Simulation summary

## anatase TiO2 (I41/amd) with Ge/(Ge+Ti) = 6.25% (1.8×10²¹ cm⁻³), neutral dopants on a regular lattice, r2SCAN cell of the dopant-free crystal, SOC off
TASK on r2SCAN geometries results
remark: not checked against measurements
free carriers per dopant in the host bands: 0.00

## heavily Ge-doped AlN (P6₃mc) at a doping level of 6.7×10²⁰ cm⁻³ (1.39% of Al replaced), neutral dopants on a regular lattice, r2SCAN cell of the dopant-free crystal, SOC off
TASK on r2SCAN geometries results
remark: not checked against measurements; one dopant per cell can't show mixed charge states
free carriers per dopant in the host bands: 0.00

## Zr-substituted GaAs (F-43m, 3.12% Zr occupancy on the Ga site, 6.9×10²⁰ cm⁻³), neutral dopants on a regular lattice, r2SCAN cell of the dopant-free crystal, SOC off
LAK on r2SCAN geometries results
remark: not checked against measurements; one dopant per cell can't show mixed charge states
free carriers per dopant in the host bands: 0.00

## O-substituted BAs (F-43m, As-site dopant fraction 3.12%, dopant concentration 1.1×10²¹ cm⁻³), non-SOC calculation, ordered array of charge-neutral dopants, local symmetry C2v, undoped lattice constants from r2SCAN
DFT (r2SCAN) results
remark: not checked against measurements; another form is close in energy, and other methods may prefer it; one dopant per cell can't show mixed charge states
free carriers per dopant in the host bands: 0.00